DFT results

crystal & symmetry & case & functional & remark & result \\
\hline
4H-SiC & - & Cl substituting for C next to a C-on-Si antisite, C at the h site, Si at the k site, total moment 1 μB for q = +2 and 0 μB for q = +1, metastable geometry for q = +2 & DD-r2SCAN & such values missed their lab check & E$_{em}$^vert (e⁻ capture, initial q = +2) 0.83 eV; vertical photoionization energy for electron emission from charge state +1 2.07 eV; vertical optical emission energy, defect to valence band, charge +1 before capture 1.43 eV; Franck-Condon photoionization energy for hole release from charge +2 2.67 eV \\
monoclinic HfO$_2$ & - & interstitial O next to a H interstitial, net magnetization 1 μB (q = -2), 0 μB (q = -3), metastable geometry for q = -2 & HSE06 & one charge is never the lowest (negative U); the pair isn't bound at some charges; the host also self-traps holes; such energies were too low in their lab check & vertical optical emission energy, defect to valence band, charge -3 before capture 1.29 eV; Franck-Condon photoionization energy for hole release from charge -2 4.89 eV \\
monoclinic ZrO$_2$ & No. 14 & N interstitial, net spin moment: 1 μB for charge -2, 0 μB for charge -3 & r2SCAN & one charge is never the lowest (negative U); such energies were too low in their lab check & E$_{em}$^vert (e⁻ capture, initial q = -2) 0.36 eV; vertical photoionization energy for electron emission from charge state -3 3.47 eV \\
rutile (TiO$_2$) & - & W substituting for Ti, net spin moment: 1 μB for charge +1, 2 μB for charge 0 & HSE06 & depends on the cell's size; the host also self-traps holes; such energies were too low in their lab check & vertical optical emission energy, defect to valence band, charge 0 before capture 2.19 eV \\